DFT results

Within LAK on r²SCAN geometries, a Zn atom (bonded to 4 O at 1.92 to 2.00 Å) in amorphous InGaZnO4 (cooled at 270 K/ps) (defect-free, quenched sample 7) (remark: such values missed their lab check; a learned potential made the glass; the sign means little, as η is near 1) is found to have a ⁶⁷Zn NQCC (C_Q) of -14.1 MHz.